DFT results

rhombohedral calcium disilicide in No. 166 (off-stoichiometric, +0.2 at.% Ca) was studied in RPBE + transition-state theory with r²SCAN vibrations (remark: the same calculation in r2SCAN missed its lab check on diffusion in compounds; a lower path may exist), where its log10 of the mass-transport (not tracer) diffusion coefficient of whole formula units in cm²/s at 300 °C in the basal plane equals -23.5 and its log10 of the mass-transport (not tracer) diffusion coefficient of whole formula units in cm²/s at 400 °C in the basal plane equals -19.5.